First-principles data

GeP [R-3m], atomically thin sheet, 1L by r²SCAN+D3(BJ) => E_vac − E_VBM 5.99 eV
(11-20)-oriented ordered Hg₀.₂₅Zn₀.₇₅S surface [P3m1], film 3.9 angstroms in thickness by HISS => E_vac − E_VBM 7.02 eV
(11-20)-oriented SnPb₃MgS₅ surface [R3m], film 8.1 angstroms in thickness by r2SCAN (remark: doubtful: the cells may differ in a second way, such as a distortion that only some of them made, so their differences needn't come from the stated change) => E_vac − E_VBM 4.79 eV
(100)-oriented ordered Mg₀.₄Cd₀.₆Te surface [Imm2], film 9.2 angstroms in thickness by HSE06 => E_vac − E_VBM 6.05 eV
Y2ScInN4 [Pmm2], (100) surface, 11.9 Å film by r2SCAN => E_vac − E_VBM 3.65 eV
ordered BiSbSe₁.₅Te₁.₅ [P2/m], atomically thin sheet, 2-layer by r²SCAN+D3(BJ) => E_vac − E_VBM 5.25 eV
(010)-oriented ordered Cs₀.₄Li₀.₆Br surface [C2/m], film 8.7 angstroms in thickness by PBEsol => E_vac − E_VBM 6.07 eV
(100)-oriented TiCaF₆ surface [C2/m], film 12.3 angstroms in thickness by r²SCAN+rVV10 => E_vac − E_VBM 9.68 eV
(010)-oriented Tl₃AgTe₂ surface [P2₁/c], film 11.1 angstroms in thickness by HSE06 (remark: doubtful: differences from other cells or methods may come from unequal k-meshes, smearings or other settings) => E_vac − E_VBM 4.88 eV
(010)-oriented InBi₃S₆ surface [P2₁/m], film 4.0 angstroms in thickness by HSEsol => E_vac − E_VBM 6.11 eV
(100)-oriented TaZrScO₆ surface [P4₂nm], film 4.8 angstroms in thickness by HISS+SOC => E_vac − E_VBM 9.52 eV
(100)-oriented CsAsF₄ surface [C2], film 19.0 angstroms in thickness by r²SCAN-L => E_vac − E_VBM 6.76 eV
Zn2NBr [Pna21], (100) surface, 9.3 Å film by HISS+SOC => E_vac − E_VBM 6.73 eV
(010)-oriented ordered In₀.₆Ga₀.₄P₀.₄As₀.₆ surface [Cm], film 6.2 angstroms in thickness by r²SCAN+D3(BJ)-ATM => E_vac − E_VBM 5.26 eV
(010)-oriented ZrRb₂Cl₄Br₂ surface [C2/m], film 14.5 angstroms in thickness by optPBE-vdW => E_vac − E_VBM 7.11 eV
In2Ga3P5 [I-4m2], (100) surface, 7.9 Å film by HSE06 => E_vac − E_VBM 5.65 eV
ZrTi2Sn2S10, sheet by HSE06 => E_vac − E_VBM 7.09 eV
(110)-oriented RhTiAs surface [F-43m], film 4.1 angstroms in thickness by HSE06 => E_vac − E_VBM 4.43 eV
(001)-oriented BeP₂ surface [P4₁2₁2], film 8.5 angstroms in thickness by MS2 => E_vac − E_VBM 5.64 eV
(100)-oriented AgBa₂SbO₆ surface [I4/m], film 11.2 angstroms in thickness by LDA => E_vac − E_VBM 5.83 eV
TlHgCl, thin (100)-oriented layer, thickness: approx. 9 Å, indexing: ordered cell, substitution: F for outermost Cl by SCAN+rVV10 => E_vac − E_VBM 5.09 eV
PbSeO4 [P21/c], (001) surface, 7.0 Å film by r2SCAN => E_vac − E_VBM 7.80 eV
Al4AsSb3 [P3m1], (11-20) surface, 8.5 Å film by HSEsol => E_vac − E_VBM 5.53 eV
PtOF₂, Cl dopant on a F site (2-fold site) in a sheet, 1 out of 16 by LDA (remark: doubtful) => E_vac − E_VBM 8.23 eV